| Compound | Symmetry | Method | Result |
|---|---|---|---|
| ZrPdSrS<sub>3</sub> | P2<sub>1</sub>/m | r2SCAN | mean Bader basin volume V<sub>Bader</sub> of Sr 18.3 Å3; mean Bader basin volume V<sub>Bader</sub> of Pd 18.1 Å3; mean Bader basin volume V<sub>Bader</sub> of Zr 12.6 Å3; mean Bader basin volume V<sub>Bader</sub> of S 25.8 Å3 |
| Nb2Pd3Pt4 | C2/m | r2SCAN | real part of the dielectric function at 633 nm 7.9; ε<sub>2</sub> at 633 nm 31 |
| Pt<sub>4</sub>IrNb<sub>5</sub> | P4/mmm | r2SCAN | modulus of rigidity (G) 122 GPa; Young modulus 314 GPa; Poisson's ratio (μ) 0.29; volumetric mass density 14.8 g/cm^3; inverse volume compressibility 252 GPa; universal anisotropy factor A<sub>U</sub> 1.1 |
| Sr2AlZrO6 | Fm-3m | r2SCAN | volume per atom 12 Å3/atom |